First-principles data

fluorinated wurtzite ZnO(10-10) (F coverage 11.9 nm⁻²), surface Zn atom (bonded to 2 F and O, and to N of the adsorbate; 0.2 Å below the adsorbate-free surface's top heavy atom) beside intact adsorbed aniline, coverage 0.75 per nm²
functional: PBEsol ΔSCF on r²SCAN+rVV10 geometries
remark: its lab check passed, but had no case like this; the surface is metastable, as it has a lower form; its calibration, in a metal, may not carry over; a bond of the surface opens
binding energy E_b of the zinc 2p3/2 level with respect to the vacuum level of the surface without adsorbates (calibrated to one measured line): 1028.42 eV